Computed values

A surface O atom (bonded to 2 Hf, and to W of the adsorbate; level with the adsorbate-free surface's top heavy atom) beside intact adsorbed WF6 on clean (-111)-oriented monoclinic HfO2 surface (0.76 nm⁻² coverage) was studied in r²SCAN+rVV10 (remark: at best metastable, as a reacted form is lower), where its O-Hf bond length (min) equals 2.14 angstrom, its length of the longest oxygen–hafnium bond equals 2.30 angstrom and its substrate–adsorbate bond distance d(O–W) equals 1.83 angstrom.